formula, symmetry, system, theory, mean distance to the closest neighbouring atom [Å], film thickness t from the outermost nuclear positions [Å], shortest nearest-neighbor distance [Å]
AuCu₂Sn₃, R3̄, "(112̄0)-oriented surface, 10.9 Å thick", r2SCAN, 2.601, 9.476, 2.519
V₂W₅, C2/m, "(001)-oriented surface, 6.9 Å thick", r2SCAN, 2.559, 5.567, 2.520
Na₂TiTeO₆, R3̄, "(112̄0)-oriented surface, 10.8 Å thick", HSE06, 1.941, 10.54, 1.670
BiF₃ (bismuth trifluoride), Cmcm, "(110)-oriented surface, 13.7 Å thick", r2SCAN, 2.194, 13.10, 2.132
CsNa₂CuS₂, I4/mmm, "(100)-oriented surface, 9.9 Å thick", PBEsol, 2.492, 7.575, 2.104
Ba₅RhAu₂, Pbam, "(100)-oriented surface, 9.0 Å thick", r2SCAN, 3.165, 7.905, 2.930
SrRh₂As₂, P2₁/c, "(001)-oriented surface, 12.6 Å thick", r2SCAN, 2.541, 11.63, 2.322
HfZr₂Rh₂NiAl₃, Amm2, "(010)-oriented surface, 18.2 Å thick", r2SCAN, 2.585, 16.65, 2.439
Li2CaI4, C2/m, "(110) surface, 4.3 Å film", HSE06, 2.753, 3.079, 2.678
CdGaAsS, R3m, "(112̄0)-oriented surface, 8.1 Å thick", HSE06, 2.391, 6.583, 2.261
Co3PdNi3, I4mm, "(100) surface, 6.3 Å film", r2SCAN, 2.382, 5.546, 2.291
CdHg₂Zn₂Te₅, R3m, "(010)-oriented surface, 6.7 Å thick", HSE06, 2.690, 5.069, 2.599
ScTi₃In₃, P6₃/m, "(101̄0)-oriented surface, 14.2 Å thick", r2SCAN, 2.809, 13.54, 2.698
Ag₂Cu₃, P4/mmm, "(110)-oriented surface, 7.9 Å thick", r2SCAN, 2.529, 6.211, 2.396
CeSbTe, P4/nmm, "(100)-oriented surface, 8.6 Å thick", PBEsol, 3.046, 6.848, 3.005
Ti₃AuAl₂, Cmmm, "(010)-oriented surface, 11.7 Å thick", r2SCAN, 2.745, 9.822, 2.725